At the hybrid DFT (HSE06) level, substitutional titanium on the tungsten sublattice of a suspended 2H-WS2 monolayer at 2% compressive biaxial strain (remark: such sites, shapes and spins missed their lab check) shows a nearest-neighbor Ti–S distance in charge state +1 of 2.39 angstrom, a Bader charge on Ti (q = +1) of 1.69 e, a nearest-neighbor Ti–S distance in charge state 0 of 2.38 angstrom, a Bader charge on Ti (q = 0) of 1.68 e, a total magnetic moment (spin only) in charge state -1 of 1 μB and a nearest-neighbor Ti–S distance in charge state -1 of 2.35 angstrom.
At the DD-RSH-CAM level, a Ti interstitial defect (Ti_i) in ordered ZnSe0.25S0.75 (space group P-43m) (ordered alloy) shows a shortest Ti–S bond length, q = +3 of 2.57 angstrom, a shortest Ti–S bond length, q = +2 of 2.62 angstrom and a shortest Ti–Zn bond length, q = +1 of 2.64 angstrom.